Computed values

formula; space group; case; method; remark; result
Ba2LaNbS6; C2/m; -0.8% biaxial strain in the (001) plane; PBE; -; "reciprocal of the direction-averaged inverse hole effective mass 1.541 mₑ; energy relative to the unstrained structure 0.770 meV per atom; average in-plane normal stress (+ tensile, − compressive) -0.515 GPa"
Y2CdS4 thiospinel; -; (001) biaxial strain, ε = -0.5%; PBEsol; -; "reciprocal of the direction-averaged inverse hole effective mass 0.485 mₑ; energy relative to the unstrained structure 0.281 meV per atom; average in-plane normal stress (+ tensile, − compressive) -0.367 GPa"
Zn8S2Se3Te3; Pm; -; PBEsol; -; reciprocal of the direction-averaged inverse hole effective mass 0.199 mₑ
dialuminum triselenide; R3; (0001) biaxial strain, ε = +2.25%; PBE+D4; -; "reciprocal of the direction-averaged inverse hole effective mass 1.303 mₑ; energy relative to the unstrained structure 7.168 meV per atom; average in-plane normal stress (+ tensile, − compressive) 2.010 GPa"
ScGaAl2N4; P3m1; -; LDA; -; reciprocal of the direction-averaged inverse hole effective mass 0.910 mₑ
BaPbZr2O6; Pmm2; -1.5% biaxial strain in the (100) plane; PBEsol; doubtful; reciprocal of the direction-averaged inverse hole effective mass 1.659 mₑ
MgNiO2; Fd-3m; -; PBE; doubtful; reciprocal of the direction-averaged inverse hole effective mass 1.611 mₑ
YScGaN3; Imm2; (001) biaxial strain, ε = +3%; PBEsol; -; "reciprocal of the direction-averaged inverse hole effective mass 0.422 mₑ; energy relative to the unstrained structure 25.31 meV per atom; average in-plane normal stress (+ tensile, − compressive) 11.17 GPa"
Na2TaNbO6; Pmm2; -; PBE; doubtful; reciprocal of the direction-averaged inverse hole effective mass 1.642 mₑ
SnGeSb4S8; R-3m; -; LDA; doubtful; reciprocal of the direction-averaged inverse hole effective mass 0.455 mₑ
YInSe2Cl2; -; isolated sheet, same cell size and shape as YInTe2Cl2; PBE; doubtful; reciprocal of the direction-averaged inverse hole effective mass 2.840 mₑ
Zn2SnSiO6; R3; (0001) biaxial strain, ε = -1.2%; PBE; doubtful; reciprocal of the direction-averaged inverse hole effective mass 1.978 mₑ